First-principles data

| crystal | symmetry | method | result |
|---|---|---|---|
| LaYMo2N6 | Pm | HSE06 | average distance between Y and its 6 nearest neighbours 2.395 angstrom; average distance between La and its 6 nearest neighbours 2.471 angstrom |
| Y2Sc4AsS5 | P1 | r2SCAN | average distance between Y and its 6 nearest neighbours 2.736 angstrom |
| YWN3 | C2/c, #15 | HSE06 | average distance between Y and its 6 nearest neighbours 2.394 angstrom |
| LaYSi2O7 | C2 | r2SCAN | average distance between Y and its 6 nearest neighbours 2.266 angstrom; average distance between La and its 6 nearest neighbours 2.438 angstrom |